We ran HSE06 on Zr6FeZn5 in Immm and found that its magnetic moment is 0.02 μB per atom.